Simulation summary

| Crystal | Space group | System | Functional | Remark | E_form (EF at midgap) [eV] |
|---|---|---|---|---|---|
| 1:2 ordered perovskite Ta2MgBa3O9 | - | substitutional Fe on the Mg site, in the growth that favours it most | r²SCAN with HSE06 band edges | further charges may be stable | -0.74 |
| NaYPO4F | C2/m | substitutional N on the O site, site 8j at 0.19 0.32 0.65, in the growth that favours it most | r²SCAN with HSE06 band edges | - | 1.51 |
| RhBa4SbO8 | Cmmm | substitutional F on the O site, site 4i at 0 0.16 0, in the growth that favours it most | r²SCAN with HSE06 band edges | further charges may be stable | 0.27 |
| CsAgO | I4/mmm | Ba on Cs's site, in the growth that favours it most | r²SCAN+rVV10 with HSE06 band edges | further charges may be stable | 0.69 |
| Ti3O3N2 | Cmcm | Nb on Ti's site, site 8f at 0 0.14 0.55, in equilibrium with the phases into which the crystal would decompose | r²SCAN with HSE06 band edges | further charges may be stable | -0.49 |
| Ba3ZnON2 | P4/mmm | interstitial H, in the growth that favours it most | r²SCAN with HSE06 band edges | - | 0.15 |
| Hf3GeO8 | P-43m | Al on Ge's site, in the growth that favours it most | r²SCAN with HSE06 band edges | - | -0.12 |
| MgBaAsF | P4/nmm | substitutional Al on the Mg site, in the growth that favours it most | r²SCAN with HSE06 band edges | further charges may be stable | -0.36 |